Relaxed structures from a DFT study of these cases:
- solid C10H20ClN2Sb (SMILES CC(C)(C)[N]1C=C[N](C(C)(C)C)[Sb]1[Cl]); molecular crystal
- gaseous C10H20ClN2Sb (SMILES CC(C)(C)[N]1C=C[N](C(C)(C)C)[Sb]1[Cl])

They can include metastable forms, forms that only their symmetry keeps from distorting, and reference structures, such as a clean host or a free molecule. Many lattices were held, and may come from another functional.

The crystal (C10H20ClN2Sb), relaxed in rev-vdW-DF2 with the lattice free:
{"group": "Pbca", "cell": {"a": 10.907, "b": 20.969, "c": 11.477}, "sites": [["C", "8c", 0.0508, 0.1799, 0.3944], ["C", "8c", 0.0541, 0.2067, 0.1804], ["C", "8c", 0.1272, 0.0043, 0.823], ["C", "8c", 0.1293, 0.2047, 0.2928], ["C", "8c", 0.1537, 0.5164, 0.8851], ["C", "8c", 0.1748, 0.0323, 0.0299], ["C", "8c", 0.2149, 0.041, 0.9026], ["C", "8c", 0.2253, 0.6544, 0.9322], ["C", "8c", 0.2406, 0.1612, 0.2747], ["C", "8c", 0.2459, 0.717, 0.9064], ["Cl", "8c", 0.117, 0.6479, 0.5964], ["H", "8c", 0.0136, 0.1323, 0.3733], ["H", "8c", 0.0213, 0.1587, 0.1571], ["H", "8c", 0.0256, 0.713, 0.0884], ["H", "8c", 0.0282, 0.7371, 0.3101], ["H", "8c", 0.0324, 0.0214, 0.8352], ["H", "8c", 0.0833, 0.0534, 0.0426], ["H", "8c", 0.0877, 0.5429, 0.9394], ["H", "8c", 0.1065, 0.1756, 0.4742], ["H", "8c", 0.1101, 0.2241, 0.107], ["H", "8c", 0.1264, 0.5215, 0.7931], ["H", "8c", 0.1285, 0.5468, 0.345], ["H", "8c", 0.1485, 0.0344, 0.4097], ["H", "8c", 0.1535, 0.0096, 0.7306], ["H", "8c", 0.1608, 0.6391, 0.9991], ["H", "8c", 0.1713, 0.5188, 0.5524], ["H", "8c", 0.2005, 0.6801, 0.205], ["H", "8c", 0.2008, 0.7438, 0.4521], ["H", "8c", 0.2052, 0.6561, 0.3551], ["H", "8c", 0.2082, 0.1135, 0.249], ["H", "8c", 0.2393, 0.0562, 0.0894], ["N", "8c", 0.1701, 0.2295, 0.8194], ["N", "8c", 0.2083, 0.1094, 0.8714], ["Sb", "8c", 0.085, 0.1493, 0.759]]}

A free molecule (10 C, 1 Cl, 20 H, 2 N and 1 Sb atoms), relaxed in rev-vdW-DF2:
34
pbc="F F F"
H 1.744 -1.57 -0.918
H 0.457 -0.039 -2.478
H 1.967 -3.332 0.406
H 0.455 -3.685 1.282
H 2.027 -3.746 2.132
H 3.227 -1.122 0.906
H 3.288 -1.553 2.633
H 2.567 0.005 2.119
H -0.421 -2.079 3.051
H 0.505 -0.584 3.435
H 1.156 -2.174 3.871
H -3.382 1.443 -0.538
H -2.257 2.701 0.088
H -3.187 2.992 -1.392
H 0.313 2.344 -2.626
H -0.074 3.146 -1.082
H -0.999 3.548 -2.564
H -2.836 0.23 -2.708
H -1.34 0.602 -3.603
H -2.642 1.809 -3.527
Cl 0.46 2.327 1.904
C 0.901 -0.965 -0.587
C 0.212 -0.146 -1.422
N 0.48 -1.034 0.734
N -0.859 0.558 -0.889
Sb -0.974 0.348 1.145
C 1.445 -3.212 1.366
C 2.681 -1.058 1.859
C 0.585 -1.633 3.102
C -2.652 2.219 -0.822
C -0.508 2.735 -2.006
C -2.119 1.028 -2.954
C 1.301 -1.731 1.752
C -1.522 1.628 -1.671
